Simulation summary

Crystal	Space group	System	Theory	Remark	Result
2H-aluminum nitride	-	vacancy–H defect pair (V(N)–Hᵢ)	HSE	at or just beyond a band edge in HSE06	(−2/−3) CTL above the VBM 5.89 eV; (−2/−3) CTL below the CBM -0.29 eV
Ca₂MgAl₂Si₃O₁₂(100) slab	P1̄	outermost layer 2 O (out of Si₂O₄), subsurface Si₂O₂ (out of Si₂O₄) and O	r²SCAN	-	out-of-plane displacement of outer oxygen atoms (positive away from the slab centre) -0.39 Å